Formula & Space group & Case & observed & Functional & Remark & Result \\
\hline
monoclinic In3GaSe4 & P2_1/m & - & - & PBE+D3(BJ) & - & a-axis length 6.879 Å; lattice constant b 3.959 Å; lattice constant c 16.57 Å; theoretical density 5.373 g cm⁻³; mean nearest-neighbor separation 2.588 Å; interaxial angle β in the conventional cell 90.11 degrees \\
PbSnO3 & Cmcm & (110) surface, 6.2 Å film & - & DFT-PBEsol & - & γ_surf 0.82 J m⁻² \\
trigonal InGa3Se3S & P3m1 & Ge substitutional on Ga (next to 1 In and 3 Se), site fraction 1/12 & - & PBE+D3(BJ) & doubtful: the moment doesn't fit the electron count, so bands are partly filled on this k-mesh & M_tot per cell 0.734 Bohr magnetons; largest local magnetic moment (spin contribution) 0.076 Bohr magnetons \\
monoclinic AgCuGeSe3 & Cm & - & - & DFT-PBE & - & DOS within ~0.2 eV of EF 0.165 states/eV per atom \\
AuCu3-type MgPd3 & - & (111) face, thickness t = 4.5 Å & - & DFT-PBEsol & - & mean nearest-neighbor separation 2.731 Å; distance between the top and bottom atomic planes of the slab 2.265 Å; smallest interatomic separation 2.728 Å \\
SnBiSbTe4 & R3m & sheet, 1 layer & - & rev-vdW-DF2 & - & mean nearest-neighbor separation 3.092 Å; thickness between the outermost atoms 11.24 Å; a-axis length 4.376 Å \\
trigonal InGa5N6 & P31m & (10-10) face, thickness t = 4.9 Å & - & DFT-PBEsol & - & ionization energy 5.81 eV \\
tetragonal Cs2BrI & P4/mmm & (110) face, thickness t = 9.3 Å & - & DFT-r2SCAN & - & mean nearest-neighbor separation 3.770 Å; distance between the top and bottom atomic planes of the slab 6.618 Å; smallest interatomic separation 3.678 Å \\
monoclinic Sn2S3Se & Cm & - & - & PBEsol+D3(BJ) & - & directionally averaged hole effective mass (harmonic mean) 0.840 m_e \\
tetragonal AgCuSn & I4/mmm & (100) face, thickness t = 6.2 Å & - & DFT-r2SCAN & doubtful: it includes the strain energy of another functional's geometry & γ_surf 0.83 J m⁻² \\
Y3Ti3Al2C2 & P4mm & neutral Ti interstitial, 30-atom cell & - & DFT-r2SCAN & - & DOS within ~0.4 eV of EF 0.717 states/eV per atom \\
monoclinic GaAlAsSb & Pm & - & - & PET-OMat-S (machine-learned potential) & - & bulk elastic modulus 54 GPa \\
RuRhAl2 & P4/mmm & (110) surface, 6.4 Å film & - & DFT-PBE & - & work function 4.72 eV \\
Al2PSb & R3m & - & - & DFT-r2SCAN & - & highest phonon frequency at q = 0 for the cell used in the calculation 418.1 cm⁻¹ \\
trigonal InGaNAs & P3m1 & - & - & DFT-PBEsol & - & cell volume per atom 18.8 Å3/atom \\
TiW2B6 & R-3m & neutral W vacancy, 36-atom cell, from the pure elements & - & r²SCAN+SOC & doubtful: it includes the strain energy of another functional's geometry & ΔEf -0.92 eV \\
rhombohedral Ti4CN3 & R-3m & - & - & optB86b-vdW & - & DOS within ~0.4 eV of EF 0.380 states/eV per atom \\
trigonal Al3GaTe2SeS & P3m1 & - & - & r²SCAN+rVV10 & - & electron effective mass m* 0.45 m_e \\
Na4AgCl5 & C2/m & Te substituting for Cl (site 3 of 3), 1 in 15 & - & DFT-PBEsol & - & M_tot per cell 1 Bohr magnetons; largest local magnetic moment (spin contribution) 0.424 Bohr magnetons \\
tetragonal B2AsSb & P-4m2 & neutral Sb vacancy defect, supercell size: 32 atoms, reference: pure elements & - & DFT-PBE & - & ΔEf 4.75 eV \\
tetragonal indium bismuthide & P4/nmm & - & a = 5.015, c = 4.781 Å & DFT-PBEsol & - & a-axis length 4.873 Å; lattice constant c 4.910 Å; theoretical density 9.224 g cm⁻³; mean nearest-neighbor separation 3.103 Å; smallest interatomic separation 3.103 Å \\
tetragonal CsRbClBr & P4/mmm & - & - & PBE+D3 & - & cell volume per atom 45.2 Å3/atom \\
C14 TaCr2 & - & (10-10) face, thickness t = 8.4 Å & - & DFT-r2SCAN & doubtful: it includes the strain energy of another functional's geometry & γ_surf 3.49 J m⁻² \\
monoclinic MgCdHgZnTe4 & C2 & - & - & DFT-PBE & - & average distance from Mg to its 4 nearest neighbors 2.826 Å \\
tetragonal NbSiAs & P4/nmm & (100) face, thickness t = 6.9 Å & - & DFT-PBEsol & - & mean nearest-neighbor separation 2.558 Å; distance between the top and bottom atomic planes of the slab 5.198 Å; smallest interatomic separation 2.433 Å \\
In & Im-3m & (110) surface, 10.5 Å film & In (tetragonal, In type, I4/mmm): work function = 4.08 eV & DFT (LDA) & - & work function 3.83 eV \\
tetragonal B2PAs & P-4m2 & neutral H interstitial defect, supercell size: 32 atoms, reference: pure elements & - & DFT-r2SCAN & - & ΔEf 2.36 eV \\
orthorhombic BaSrZr2O6 & Amm2 & - & - & DFT-PBEsol & - & electron effective mass m* 0.58 m_e \\
2H-molybdenum disulfide & P6_3/mmc & neutral S-on-Mo antisite, (0001) biaxial strain ε = +1%, 24-atom cell, S-rich limit & - & vdW-DF2 & doubtful: it includes the strain energy of another functional's geometry & ΔEf 3.43 eV \\
orthorhombic TaNbC2 & Pmm2 & - & - & DFT-PBE & - & DOS within ~0.4 eV of EF 0.737 states/eV per atom \\
rhombohedral NaScO2 & R-3m & Hf substitutional on Sc, 25% Hf doping, +4.5% biaxial strain in the (0001) plane & - & DFT-PBEsol & - & a-axis length 3.292 Å; lattice constant c 16.02 Å; average nearest-neighbor distance at the 6-coordinate dopant site 2.146 Å; relative change in mean atomic volume 0.832 % \\
monoclinic SnGeBr2I2 & P2/m & Bi substitutional on Sn, site fraction 1/4 & - & DFT-r2SCAN & doubtful: it includes the strain energy of another functional's geometry & energy of substitution 1.26 eV \\